Simulation summary

crystal & symmetry & functional & result \\
\hline
Nb4B3C2 & Cmcm & r2SCAN & upper limit of the phonon spectrum 776 1/cm; average phonon wavenumber 425 1/cm; Debye temperature from the mean phonon frequency 816 K; width of the widest forbidden frequency range between phonon bands 134 1/cm; zero-point energy 79.1 meV/atom; cV(298 K) 0.366 J/g·K \\
TlSb4F13 & I-4 & r2SCAN & dNN(Sb–F) 1.95 Å; dNN(Tl–F) 2.78 Å \\